DD-PBE0 on HSE06 geometries gives a pair made of boron substituting for carbon and beryllium substituting for silicon in 4H-silicon carbide (space group P6_3mc) (4H polytype, charge -2, spin 1/2, on the hexagonal site of Si and the quasi-cubic site of C, about Cs symmetry, nucleus: Si with 3 C at 1.89 to 1.91 Å and 1 B at 1.91 Å, 1.91 Å from the atom with the most spin, mean of 2 alike) (remark: the isotropic part lacks core polarization) an A_iso(²⁹Si) of 18.8 MHz and an anisotropic part b of the silicon-29 hyperfine interaction (where A∥ = a + 2b) of -1.85 MHz.

PBEsol on HSE06 geometries predicts that a pair made of a substitutional tin impurity and a nickel interstitial in diamond cubic silicon (space group Fd-3m) (charge +1, spin 1/2, about Cs symmetry, nucleus: Si with 4 Si at 2.34 to 2.37 Å, 4.46 Å from the atom with the most spin, mean of 2 alike) (remark: sensitive to the k-mesh; the isotropic part lacks core polarization) has an A_iso(²⁹Si) of -2.38 MHz and an anisotropic part b of the silicon-29 hyperfine interaction (where A∥ = a + 2b) of -2.03 MHz.

r2SCAN on HSE06 geometries gives niobium substituting for silicon in β-silicon nitride (charge 0, spin 1/2, about Cs symmetry, nucleus: Si with 4 N at 1.69 to 1.74 Å, 3.03 Å from the atom with the most spin, mean of 2 alike) (remark: the isotropic part lacks core polarization) an A_iso(²⁹Si) of -39.3 MHz and an anisotropic part b of the silicon-29 hyperfine interaction (where A∥ = a + 2b) of -2.43 MHz.

DD-PBE0 on HSE06 geometries predicts that a pair made of sulfur substituting for oxygen and the oxygen self-interstitial in low quartz (silica) (charge -1, spin 1/2, about C1 symmetry, nucleus: Si with 4 O at 1.59 to 1.64 Å, 2.89 Å from the atom with the most spin) (remark: this charge is never the stable one; the isotropic part lacks core polarization) has an A_iso(²⁹Si) of 14.1 MHz and an anisotropic part b of the silicon-29 hyperfine interaction (where A∥ = a + 2b) of -0.32 MHz.